Calculated properties

1. Cs4Au7Sn2 (space group R-3m): PBEsol ΔEf -0.33 eV atom⁻¹
2. Cu₃In₂GaSe₆ (space group P-4m2), neutral In_Cu (site 2 of 2), supercell size: 24 atoms, reference: pure elements: PET-OMat-S (machine-learned potential) ΔEf 1.13 eV
3. VTaC2 (space group R-3m), (10-10) surface, 3.5 Å film: LDA E_vac − EF 4.05 eV
4. Ta₂WSi₆ (space group C222), (001)-oriented surface, film 6.5 angstroms in thickness: PBE average DOS within approximately ±0.2 eV of the Fermi level 0.771 states/eV per atom
5. CoCu (space group C2/m): MEAM (force field) bulk modulus 171 GPa
6. MgGaAlO₄ (space group Imma), Na_Mg, 1 out of 4: PBE a-axis length 5.862 Å, lattice parameter b 5.965 Å, c lattice constant 8.412 Å, ⟨d⟩ from the doped site to its 4 NNs 2.131 Å, relative variation of the volume per atom 2.366 %
7. VGaSb (space group P3112), (0001) surface, 11.6 Å film: PBEsol average DOS within approximately ±0.2 eV of the Fermi level 0.810 states/eV per atom, spin polarisation near the Fermi level 3.65 %, maximum site-projected spin moment 1.814 μ_B
8. PdCd3 (space group Pm-3m), (111) surface, 4.8 Å film: vdW-DF-cx calculated bandgap 0.00 eV